rev-vdW-DF2 run on β-Si3N4(0001) functionalized with NH2 at 6.0/nm² and NH at 6.0/nm², band of the symmetric Si-N stretch of N bonded to Hf and two Si (one mode per cell) at the reacting site before the step N-H* + N-Hf(NH2)3* → (N)2Hf(NH2)2* + NH3 (earlier: HfCl4 binds at N-H and loses Cl as HCl, then NH3 replaces the grafted group's Cl with NH2, releasing HCl (three times)), A_cell = 1.5 nm² (remark: such values missed their lab check in r2SCAN+rVV10) finished: harmonic wavenumber = 815 cm-1
DFT (r2SCAN) run on amorphous indium-zinc oxide (1:5 In:Zn), Zn atom (bonded to 4 O; 3.60 Å from the defect) at interstitial H (charge -1; as H on metal; nearest metals Zn at 1.7 Å, Zn at 1.7 Å, Zn at 1.9 Å, Zn at 3.1 Å and Zn at 3.2 Å) (remark: such values missed their lab check; a learned potential made the glass; usually not the lowest form at this charge; the sign means little, as η is near 1) finished: quadrupole coupling C_Q of ⁶⁷Zn = -16.7 MHz, field-gradient asymmetry η = 0.95
binary-encounter-Bethe (BEB) theory on G0W0 levels//ωB97X-D3(BJ) run on gaseous GaH(NH2)2, name: diamidohydridogallium (remark: this method missed its lab check) finished: peak total electron-impact ionization cross section = 9.12 Å²
DFT-PBEsol run on diffusion of the interstitial Cl along the Σ7 (21-30) twin boundary in WC-type TaN (remark: not checked against measurements) finished: migration barrier (along [0001]) = 2.72 eV